Simulation summary

Compound & Symmetry & System & measured & Method & Remark & Net magnetic moment [μB/atom] \\
\hline
Cs2LiFeCl6 (cesium lithium iron chloride) & Fm-3m, no. 225 & - & - & DFT-LDA & not the ground state & 0.50 \\
VPtSe2Te2 & P-3m1, no. 164 & lattice fixed to that of TaPtSe2Te2 & - & PBEsol+SOC & - & 0.19 \\
Pt-Co-Ni compound PtCo4Ni3 & Pmm2, no. 25 & (010) plane strained biaxially by -1% & - & HISS & doubtful: the cells may be in different spin or electronic states, so their differences needn't come from the stated change & 1.32 \\
Mn-Co-In compound Mn2Co3In & Cmmm, no. 65 & lattice fixed to that of Mn2Co3Al & - & DFT (PBEsol) & - & 1.35 \\
Fe3Ge (iron germanide) & Pm-3m, no. 221 & (001) biaxial strain, ε∥ = +3%, ε⊥ = 0 & unstrained Fe3Ge (cubic, Pm-3m): saturation moment per atom 1.65 μB & TPSS & - & 1.81 \\
Pt-Co-Sn compound Pt5Co2Sn & I4/mmm, no. 139 & lattice fixed to that of Ni5Co2Sn & - & DFT (PBEsol) & - & 0.47 \\
Mn-Fe-Ni compound Mn5Fe2Ni7 & P4/mmm, no. 123 & (001) plane strained biaxially by +1.2% & - & DFT (PBEsol) & - & 2.01 \\
YCu2O4 (yttrium copper oxide) & I4_1/a, no. 88 & (001) plane strained biaxially by +3% & - & vdW-DF2 & - & 0.13 \\
Mg-Gd-In compound Mg2Gd3In & Cmmm, no. 65 & - & - & DFT (PBEsol) & - & 3.74 \\
PdNi2 & P-3m1 & +0.75% biaxial strain in the (0001) plane & - & rSCAN & - & 0.62 \\
PuNi5 & P6/mmm & - & - & PBEsol+SOC & doubtful & 0.18 \\
CdNi2Br6 (cadmium nickel bromide) & P-31m, no. 162 & - & - & HLE16 & - & 0.44 \\
Fe3Al & Fm-3m & +0.75% uniaxial strain along [110] & unstrained Fe3Al (Fm-3m): saturation moment per atom 1.3 μB & MS-B86bl & doubtful: the cells may differ in a second way, such as a distortion that only some of them made, so their differences needn't come from the stated change & 1.69 \\
Hf-Mn-Pt compound Hf2MnPt9 & P4/mmm, no. 123 & - & - & rSCAN & - & 0.41 \\
PbMoF6 (lead molybdenum fluoride) & P312, no. 149 & - & - & DFT (PBEsol) & - & 0.25 \\
RbCr5S8 (rubidium chromium sulfide) & C2/m, no. 12 & (001) plane strained biaxially by +1% & - & DFT (PBEsol) & - & 1.07 \\